Computed values

Na2Si2Se5 (space group No. 63) by the study of doping limits (r2SCAN+rVV10, against HSE06's band edges) => CBM energy minus n-type Fermi-level pinning energy 1.45 eV, E_pin(p-type) − E_VBM 0.89 eV, larger of the n-type and p-type doping limits 1.45 eV
Rb2ZnSnTe4 (space group No. 121) by the study of doping limits (r2SCAN+rVV10, against HSE06's band edges) => CBM energy minus n-type Fermi-level pinning energy -0.11 eV
MgHg2Se2S (space group Cmc21) by the study of doping limits (r2SCAN+rVV10, against HSE06's band edges) => CBM energy minus n-type Fermi-level pinning energy -0.45 eV, E_pin(p-type) − E_VBM 0.22 eV
BaAu2O4 (space group No. 88) by the study of doping limits (r2SCAN, against HSE06's band edges) => CBM energy minus n-type Fermi-level pinning energy -0.36 eV